Simulation summary

Q: What does r2SCAN meta-GGA give for LaY4AlO9 (Cm)?
A: The ρ is 5.349 g/cm^3, the nearest-neighbor distance averaged over all atoms is 2.116 Å, the unit-cell edge length a is 13.70 Å, the unit-cell edge length b is 3.527 Å, the c is 9.113 Å and the cell angle beta (conventional cell) is 110.2 deg.

Task: estimate the HSE06 hybrid DFT result for GaAlB2As4 (Imm2).
Answer: ρ 4.767 g/cm^3, nearest-neighbor distance averaged over all atoms 2.199 Å, unit-cell edge length a 7.429 Å, unit-cell edge length b 7.454 Å and c 10.52 Å

Task: estimate the DFT (PBEsol) result for Sc6TaO12 (R-3).
Answer: ρ 4.959 g/cm^3, nearest-neighbor distance averaged over all atoms 2.022 Å, unit-cell edge length a 9.254 Å, c 8.704 Å and average nearest-neighbor distance at the 7-coordinate Sc site 2.194 Å

Task: estimate the r2SCAN meta-GGA result for SrPt2PbGe (P4/nmm).
Answer: ρ 11.34 g/cm^3, nearest-neighbor distance averaged over all atoms 2.726 Å, unit-cell edge length a 4.581 Å, c 10.57 Å and average nearest-neighbor distance at the 4-coordinate Pb site 2.888 Å

Task: estimate the r2SCAN meta-GGA result for Ta2SiC (P6_3/mmc).
Answer: ρ 12.13 g/cm^3, nearest-neighbor distance averaged over all atoms 2.315 Å, unit-cell edge length a 3.220 Å, c 12.25 Å and average nearest-neighbor distance at the 3-coordinate Ta site 2.208 Å

Q: What does DFT (PBEsol) give for Sn2Hg2SeTe3 (C2/m)?
A: The ρ is 8.243 g/cm^3, the nearest-neighbor distance averaged over all atoms is 2.977 Å, the unit-cell edge length a is 14.08 Å, the unit-cell edge length b is 4.288 Å, the c is 7.432 Å and the cell angle beta (conventional cell) is 98.81 deg.

Q: What does r2SCAN meta-GGA give for Sc2Zn (I4/mmm)?
A: The ρ is 4.104 g/cm^3, the nearest-neighbor distance averaged over all atoms is 2.873 Å, the unit-cell edge length a is 3.297 Å, the c is 11.56 Å and the average nearest-neighbor distance at the 12-coordinate Zn site is 3.014 Å.

Task: estimate the r2SCAN meta-GGA result for Zr6O3N (R32) (R32 order with 50% unlike pairs).
Answer: ρ 7.020 g/cm^3, nearest-neighbor distance averaged over all atoms 2.259 Å, unit-cell edge length a 5.631 Å and c 31.50 Å

Task: estimate the r2SCAN meta-GGA result for ZnRhTe (F-43m) (+2.4% biaxial strain in the (110) plane).
Answer: ρ 8.446 g/cm^3, nearest-neighbor distance averaged over all atoms 2.650 Å, shortest Rh–X distance (X in the first shell) 2.647 Å, d_max from Rh to its first coordination shell 2.685 Å and (110) out-of-plane strain -3.626 %

Q: What does DFT (PBEsol) give for Ge2STe (Pmc2_1)?
A: The ρ is 5.448 g/cm^3, the nearest-neighbor distance averaged over all atoms is 2.524 Å, the unit-cell edge length a is 3.882 Å, the unit-cell edge length b is 5.859 Å, the c is 8.171 Å and the average first-shell bond length around the Ge site is 2.855 Å.

Q: What does r2SCAN meta-GGA give for BaZnPb6 (P4/mmm)?
A: The ρ is 8.981 g/cm^3, the nearest-neighbor distance averaged over all atoms is 3.174 Å, the unit-cell edge length a is 4.997 Å, the c is 10.71 Å and the average nearest-neighbor distance at the 5-coordinate Pb site is 3.206 Å.

Task: estimate the DFT (PBEsol) result for Cr6FeCo5 (Immm).
Answer: ρ 8.323 g/cm^3, nearest-neighbor distance averaged over all atoms 2.422 Å, unit-cell edge length a 3.965 Å, unit-cell edge length b 5.602 Å, c 11.90 Å and average nearest-neighbor distance at the 8-coordinate Cr site 2.428 Å

Task: estimate the r2SCAN meta-GGA result for Cd3SnS3Se (P4/mmm).
Answer: ρ 5.981 g/cm^3, nearest-neighbor distance averaged over all atoms 2.789 Å, unit-cell edge length a 5.579 Å, c 5.630 Å and average nearest-neighbor distance at the 6-coordinate Sn site 2.798 Å

Task: estimate the r2SCAN meta-GGA result for TaTe3Se (Ama2).
Answer: ρ 7.515 g/cm^3, nearest-neighbor distance averaged over all atoms 2.805 Å, unit-cell edge length a 6.782 Å, unit-cell edge length b 9.327 Å, c 8.981 Å and average nearest-neighbor distance at the 8-coordinate Ta site 2.835 Å

Q: What does r2SCAN+D3(BJ) give for FeNb2S6 (Cm) (Cm ordering, 56% unlike pairs)?
A: The ρ is 4.376 g/cm^3, the nearest-neighbor distance averaged over all atoms is 2.356 Å, the unit-cell edge length a is 12.21 Å, the unit-cell edge length b is 9.796 Å, the c is 5.578 Å and the cell angle beta (conventional cell) is 99.12 deg.

Q: What does r2SCAN meta-GGA give for Ni2AgCuIn2 (P-6m2)?
A: The ρ is 9.351 g/cm^3, the nearest-neighbor distance averaged over all atoms is 2.566 Å, the unit-cell edge length a is 4.427 Å, the c is 5.425 Å and the average nearest-neighbor distance at the 11-coordinate Ag site is 2.785 Å.

Task: estimate the r2SCAN meta-GGA result for AuCd5Ga4 (R-3m).
Answer: ρ 8.634 g/cm^3, nearest-neighbor distance averaged over all atoms 2.962 Å, unit-cell edge length a 2.962 Å, c 78.83 Å and average nearest-neighbor distance at the 12-coordinate Cd site 3.049 Å

Q: What does r2SCAN meta-GGA give for In3GaN2As2 (Pmm2)?
A: The ρ is 6.122 g/cm^3, the nearest-neighbor distance averaged over all atoms is 2.244 Å, the unit-cell edge length a is 3.779 Å, the unit-cell edge length b is 7.785 Å, the c is 5.458 Å and the average nearest-neighbor distance at the 2-coordinate Ga site is 2.128 Å.

Q: What does r2SCAN meta-GGA give for Zr2FeRh (Fm-3m)?
A: The ρ is 8.252 g/cm^3, the nearest-neighbor distance averaged over all atoms is 2.815 Å, the unit-cell edge length a is 6.500 Å and the min. NN distance for Rh is 2.815 Å.

Q: What does r2SCAN meta-GGA give for HfPd4In3 (R-3m)?
A: The ρ is 11.20 g/cm^3, the nearest-neighbor distance averaged over all atoms is 2.784 Å, the unit-cell edge length a is 4.640 Å, the c is 22.62 Å and the average first-shell bond length around the In site is 2.989 Å.

Task: estimate the DFT (PBEsol) result for CoCu4 (P4_2/m).
Answer: ρ 9.322 g/cm^3, nearest-neighbor distance averaged over all atoms 2.454 Å, unit-cell edge length a 5.605 Å, c 7.103 Å and average nearest-neighbor distance at the 12-coordinate Co site 2.502 Å

Q: What does rVV10 give for C10H18Br2Sb4Te2Sn (P-1)?
A: The ρ is 3.326 g/cm^3, the nearest-neighbor distance averaged over all atoms is 1.460 Å, the unit-cell edge length a is 7.075 Å, the unit-cell edge length b is 8.945 Å, the c is 9.840 Å and the average first-shell bond length around the Sb site is 1.898 Å.

Task: estimate the DFT (PBEsol) result for Mn3Co4Ga (P4/mmm).
Answer: ρ 8.780 g/cm^3, nearest-neighbor distance averaged over all atoms 2.422 Å, unit-cell edge length a 3.966 Å, c 5.655 Å and average nearest-neighbor distance at the 8-coordinate Mn site 2.426 Å

Task: estimate the r2SCAN meta-GGA result for K2SrPbSn2O7 (P3).
Answer: ρ 4.488 g/cm^3, nearest-neighbor distance averaged over all atoms 2.117 Å, unit-cell edge length a 6.073 Å, c 8.369 Å and average nearest-neighbor distance at the 4-coordinate Sn site 1.960 Å

Q: What does r2SCAN meta-GGA give for Ti5Ga (Cmmm)?
A: The ρ is 5.151 g/cm^3, the nearest-neighbor distance averaged over all atoms is 2.845 Å, the unit-cell edge length a is 4.034 Å, the unit-cell edge length b is 12.30 Å, the c is 4.014 Å and the average nearest-neighbor distance at the 12-coordinate Ga site is 2.855 Å.

Task: estimate the r2SCAN meta-GGA result for Sc2PdCu (Fm-3m).
Answer: ρ 6.176 g/cm^3, nearest-neighbor distance averaged over all atoms 2.831 Å, unit-cell edge length a 6.538 Å and average nearest-neighbor distance at the 8-coordinate Pd site 2.831 Å

Q: What does r2SCAN meta-GGA give for LaYZn2Ga2 (P-3m1)?
A: The ρ is 6.366 g/cm^3, the nearest-neighbor distance averaged over all atoms is 2.756 Å, the unit-cell edge length a is 4.412 Å, the c is 7.705 Å and the average nearest-neighbor distance at the 14-coordinate La site is 3.400 Å.

Task: estimate the r2SCAN meta-GGA result for Ru7Co (Fm-3m) (-0.8% (001) biaxial strain).
Answer: ρ 12.19 g/cm^3, nearest-neighbor distance averaged over all atoms 2.629 Å, shortest Ru–X distance (X in the first shell) 2.629 Å, d_max from Ru to its first coordination shell 2.649 Å and (001) out-of-plane strain 0.715 %

Q: What does DFT (PBEsol) give for FeGeAl (I4mm)?
A: The ρ is 6.631 g/cm^3, the nearest-neighbor distance averaged over all atoms is 2.513 Å, the unit-cell edge length a is 3.146 Å, the c is 7.866 Å and the average nearest-neighbor distance at the 14-coordinate Ge site is 2.750 Å.

Task: estimate the DFT (PBEsol) result for Na4Si3Ge (Pmm2).
Answer: ρ 2.190 g/cm^3, nearest-neighbor distance averaged over all atoms 2.711 Å, unit-cell edge length a 3.827 Å, unit-cell edge length b 4.612 Å, c 10.69 Å and average nearest-neighbor distance at the 2-coordinate Si site 2.351 Å

Task: estimate the r2SCAN meta-GGA result for W2Co4CuNi (P4/nmm).
Answer: ρ 13.03 g/cm^3, nearest-neighbor distance averaged over all atoms 2.513 Å, unit-cell edge length a 3.665 Å, c 13.77 Å and average nearest-neighbor distance at the 12-coordinate Co site 2.540 Å

Q: What does rev-vdW-DF2 give for Ge2TiSe2Te2 (C2/m) (remark: doubtful: the cell's symmetry or starting geometry may have kept it from a lower structure)?
A: The ρ is 5.242 g/cm^3, the nearest-neighbor distance averaged over all atoms is 2.532 Å, the unit-cell edge length a is 11.94 Å, the unit-cell edge length b is 3.584 Å, the c is 10.17 Å and the cell angle beta (conventional cell) is 118.0 deg.